We ran rev-vdW-DF2 on H loss from cyclo[C(CHC)CH(O)CHCCHCH]* to the surface, giving cyclo[C(CHC)CH(O)CHCCCH]* + H*, on Ru(101̄1) (remark: not checked against measurements) and found that its reaction energy with each species adsorbed separately is 0.00 eV.
When the reaction Mo(C6H6)* → Mo(cyclo[CCHCHCHCHCH])* + H* on Mo(111) is calculated with optB88-vdW//rev-vdW-DF2 (remark: this method puts whole depositions too far uphill), the reaction energy with each species adsorbed separately is -0.06 eV.